Computed values

Crystal	Space group	Method	Remark	Result
hexagonal Sc-Au compound ScAu5	P-62m, No. 189	r2SCAN meta-GGA	-	directionally averaged bare plasma frequency 5.471 eV; ω_p (basal plane) 4.805 eV; ħω_p,c 6.606 eV; ρ × λ (directional average) 12.30 10⁻¹⁶ Ω m²; ρλ perpendicular to the c-axis 14.41 10⁻¹⁶ Ω m²; ρ × λ parallel to the c axis 9.508 10⁻¹⁶ Ω m²
hexagonal Ca-Rh-Sn compound CaRh3Sn2	P6mm, No. 183	r2SCAN meta-GGA	-	directionally averaged bare plasma frequency 5.184 eV; ω_p (basal plane) 3.199 eV; ħω_p,c 7.756 eV; ρ × λ (directional average) 12.57 10⁻¹⁶ Ω m²; ρλ perpendicular to the c-axis 27.52 10⁻¹⁶ Ω m²; ρ × λ parallel to the c axis 6.025 10⁻¹⁶ Ω m²
cubic Ti-Ru-Rh-In compound TiRuRhIn	F-43m, No. 216	DFT (PBEsol)	-	directionally averaged bare plasma frequency 1.746 eV; ρ × λ (directional average) 65.64 10⁻¹⁶ Ω m²; ν_H 0.304; polycrystalline longitudinal elastic wave velocity v_l 5.777 km/s; v_t (polycrystal) 3.065 km/s; Θ_D (elastic) 412.4 K
rhombohedral Hf2CS	R3m, No. 160	r2SCAN meta-GGA	-	directionally averaged bare plasma frequency 1.587 eV; ω_p (basal plane) 1.729 eV; ħω_p,c 1.257 eV; ρ × λ (directional average) 88.52 10⁻¹⁶ Ω m²; ρλ perpendicular to the c-axis 74.97 10⁻¹⁶ Ω m²; ρ × λ parallel to the c axis 138.6 10⁻¹⁶ Ω m²
tetragonal hafnium titanium tungsten nitride HfTiWN3	I4mm, No. 107	DFT (PBEsol)	-	directionally averaged bare plasma frequency 7.334 eV; ω_p (basal plane) 8.867 eV; ħω_p,c 2.034 eV; ρ × λ (directional average) 6.863 10⁻¹⁶ Ω m²; ρλ perpendicular to the c-axis 4.827 10⁻¹⁶ Ω m²; ρ × λ parallel to the c axis 43.91 10⁻¹⁶ Ω m²
tetragonal barium copper aluminum silicide BaCuAlSi2	I-4m2, No. 119	DFT (PBEsol)	doubtful: two programs disagree under PBEsol	directionally averaged bare plasma frequency 3.278 eV
cubic yttrium germanide YGe3	Pm-3m, No. 221	DFT (PBEsol)	-	directionally averaged bare plasma frequency 8.433 eV; ρ × λ (directional average) 7.437 10⁻¹⁶ Ω m²; ν_H 0.321; polycrystalline longitudinal elastic wave velocity v_l 4.357 km/s; v_t (polycrystal) 2.237 km/s; Θ_D (elastic) 278.1 K
hexagonal Ba-Ag-Sn compound BaAg2Sn3	P6/mmm, No. 191	r2SCAN meta-GGA	-	directionally averaged bare plasma frequency 6.716 eV; ω_p (basal plane) 6.931 eV; ħω_p,c 6.263 eV; ρ × λ (directional average) 12.55 10⁻¹⁶ Ω m²; ρλ perpendicular to the c-axis 11.91 10⁻¹⁶ Ω m²; ρ × λ parallel to the c axis 14.06 10⁻¹⁶ Ω m²